ScCo₃Si₇ (R3̄c, no. 167) by r2SCAN -> color coordinate L* 78, CIE 1976 a* coordinate 0.00, yellowness (b*) 4, CIE 1976 a,b chroma 4
bismuth dioxide (BiO₂) (I4/m, no. 87) by r2SCAN -> Bi 6s orbital occupancy per atom 1.5, occupied Bi 6s band centre relative to EF -9.29 eV, Bi 6p orbital occupancy per atom 1.2, occupied Bi 6p band centre relative to EF -4.85 eV, O 2p orbital occupancy per atom 4.9, occupied O 2p band centre relative to EF -3.40 eV